Simulation summary

3R-CuInO$_2$ (under +1.12% shear between [0001] and [11$\bar{2}$0]) was studied in vdW-DF-cx, where its calculated minimum vertical band gap equals 0.788 eV.